| compound | symmetry | case | functional | remark | result |
|---|---|---|---|---|---|
| Au2Ag2Ga | P4/mbm | -3% axial strain in the [110] direction | PBEsol | doubtful: two programs disagree under PBEsol | uniaxial stress (tension positive) -2.652 GPa |
| Pd8Mn | I4/mmm | in the ferromagnetic phase | LDA | - | magnetic moment 0.51 μ_B/atom |
| BaTiSe3 | P63/mmc | - | PBEsol | - | ΔEf -1.53 eV/atom |
| ScHf2Fe9 | R-3m | +4.5% (0001) biaxial strain | PBEsol | - | density of states within about 0.4 eV of the Fermi energy 0.993 states/eV per atom; spin polarization around the Fermi energy -5.30 %; maximum local spin moment 2.087 μ_B; avg. in-plane stress (+ = tension) 10.50 GPa |
| AgNa2AsS4 | Pmn21 | - | r2SCAN | - | ΔEf -0.64 eV/atom |
| AuAsS4 | C2/c | - | HSE06 | - | volume 25.0 Å3/atom |
| C5FeO5 | C2/c | -2% biaxial strain in the (001) plane | HSE06+D3 | - | theoretical energy gap 4.91 eV |
| RbVCl6 | C2/m | - | PBEsol | - | ΔEf -1.30 eV/atom |
| InSeO3F | P-1 | - | MN15 | - | theoretical smallest direct gap 6.836 eV; 50th-percentile optical transition energy 12.55 eV |
| In3GaTe2Se2 | R3m | -2.4% (0001) biaxial strain | HSE06+D3 | - | volume 30.8 Å3/atom |
| SnGe5S3Te3 | Cm | - | PBEsol | - | unit-cell parameter a 22.02 Å; cell parameter along the b axis 4.017 Å; cell length c 6.727 Å; density 5.536 g/cm3; mean distance to the closest neighbouring atom 2.581 Å; conventional unit-cell parameter β 104.3 ° |
| In3PSb2 | Cm | - | PBEsol | doubtful: the cells may differ in a second way, such as a distortion that only some of them made, so their differences needn't come from the stated change | density of states within about 0.2 eV of the Fermi energy 0.343 states/eV per atom |
| Lu3CuGeS7 | P63 | at 2.5 GPa | HSE06 | - | theoretical smallest direct gap 2.817 eV |
| VRh7 | P-6m2 | - | PBEsol | - | second-order elastic constant C33 538.5 GPa; second-order elastic constant C44 96.80 GPa; ν (Hill average) 0.305; isotropic aggregate VP 6.236 km s⁻¹; transverse sound velocity vt of the polycrystalline aggregate 3.305 km s⁻¹; Debye temperature (elastic) 463.1 K |
| Rb4K8SbAsBi2 | Imm2 | at 4 GPa | PBEsol | doubtful | directionally averaged hole effective mass (harmonic mean) 1.449 m_e |
| Sc2In2GaN5 | R3m | at 20 GPa | PBEsol | - | relative volume change -7.983 % |